Simulation summary

At the r2SCAN with a full core hole level, an O atom (neighbours Ga at 1.89 Å (which has 5 O), Ga at 1.90 Å (4 O), Zn at 2.02 Å (4 O), Zn at 2.09 Å (4 O); 3.89 Å from the defect) at an O vacancy (charge +2; the missing O was bonded to 2 Ga and 2 Zn; nearest metals Ga at 2.1 Å, Ga at 2.3 Å, Zn at 2.4 Å, Zn at 2.7 Å and Ga at 3.6 Å) in a-GaZnO (Ga:Zn = 2:1) (1 eV line broadening, absolute energy scale set by the measured peak of ZnO) (remark: not checked against measurements; a learned potential made the glass) shows an O K-edge XANES peak height (absolute cross section, peak 1 of 3) of 0.93 Mb, a cross section at the 2nd of 3 maxima in the O K-edge NEXAFS of 1.08 Mb and an O K-edge XAS peak height (absolute cross section, 3rd of 3 peaks) of 1.04 Mb.
According to r2SCAN with half a core hole, an O atom (neighbours Ga at 1.90 Å (which has 4 O), In at 2.13 Å (5 O), In at 2.23 Å (6 O), In at 2.43 Å (6 O)) in reduced-density amorphous InGaZnO4 (ρ = 4.75 g cm⁻³) (no defects, quench no. 8, restructured to lower energy, spectral broadening 1 eV, energy calibration based on the experimental peak position of ZnO) (remark: not checked against measurements; a learned potential made the glass) has an O K-edge XANES peak height (absolute cross section, peak 1 of 3) of 1.17 Mb, a cross section at the 2nd of 3 maxima in the O K-edge NEXAFS of 0.72 Mb and an O K-edge XAS peak height (absolute cross section, 3rd of 3 peaks) of 0.54 Mb.